First-principles data

Compound	Space group	Functional	Result
RhCo3	P63/mmc	GGA-PBE	cell volume per atom 11.9 A^3/atom
Co3W2Hf3B	P63/mcm	GGA-PBE	formation enthalpy -0.24 eV per atom
WFeCl7	Ama2	r2SCAN+rVV10	cell volume per atom 26.1 A^3/atom
CsNaGa2Te4	I422	HSEsol	net spin moment 0.00 μB/atom